First-principles data

Crystal & Space group & System & Theory & Sulfur adsorption energy calculated with the HSE06 hybrid functional [eV] \\
\hline
CaCu2Ga2 & I4/mmm & (112) surface & the study of adsorption in HSE06 (starting from r2SCAN's structures) & -1.494 \\
(112)-oriented Cu$_{2}$PS$_{4}$ surface & I$\bar{4}$, no. 82 & - & the study of adsorption in HSE06 (starting from r2SCAN's structures) & -0.16 \\
MgZr2Cu & P4/mmm & (110) surface & the study of adsorption in HSE06 (starting from r2SCAN's structures) & -3.60 \\
(001)-oriented MgZr$_{3}$Zn$_{4}$ surface & I4/mmm, no. 139 & - & the study of adsorption in HSE06 (starting from r2SCAN's structures) & -3.20 \\
(230)-oriented MgZn$_{3}$Te$_{4}$ surface & Pmn2$_{1}$, no. 31 & - & the study of adsorption in HSE06 (starting from r2SCAN+rVV10's structures) & 0.54 \\
GeTe2 & I-42d & (100) surface & the study of adsorption in HSE06 (starting from r2SCAN+rVV10's structures) & 0.27 \\
(0001)-oriented Cu$_{5}$Al surface & P$\bar{6}$2m, no. 189 & - & the study of adsorption in HSE06 (starting from r2SCAN's structures) & -1.159 \\
(010)-oriented ZnAlAsSe surface & Pmn2$_{1}$, no. 31 & - & the study of adsorption in HSE06 (starting from r2SCAN's structures) & 0.99 \\
(10$\bar{1}$0)-oriented IrAl$_{3}$ surface & P6$_{3}$/mmc, no. 194 & - & the study of adsorption in HSE06 (starting from r2SCAN's structures) & -1.62 \\
SrPdIn & Pnma & (010) surface & the study of adsorption in HSE06 (starting from r2SCAN's structures) & -1.987 \\
(100)-oriented Cu$_{2}$SiS$_{3}$ surface & Cmc2$_{1}$, no. 36 & - & the study of adsorption in HSE06 (starting from r2SCAN's structures) & 1.52 \\
DyIr3B2 & P6/mmm & (10-11) surface & the study of adsorption in HSE06 (starting from r2SCAN's structures) & -2.36 \\